Calculated properties

r2SCAN+rVV10 gives C7H5NO5Pb [P2_1/c] an energy of formation of -0.6 eV per atom. r2SCAN predicts that BaAuGe2 [Cmcm] has an electrons per atom (filled shells, Ge 4p) of 3.1 and a band centre from the Fermi level (filled shells, Ge 4p) of -2.73 eV. r2SCAN shifted to the HSE06 gap gives PbScPuO6 [P-31c] a calculated onset above band gap of 0.00 eV, an onset of direct absorption at 10 per μm of 2.56 eV, a direct absorption at 589 nm of 0.00 per μm and an efficiency of an ideal solar cell 0.5 μm thick by direct absorption of 14.6 %. r2SCAN predicts that Rb4Pb9 [P2_1/m] has an energy above hull of 0.0 meV/atom, a cohesive energy of 2.46 eV/atom, a density of 6.63 g/cm³ and a formation energy with spin-orbit coupling of -0.322 eV/atom.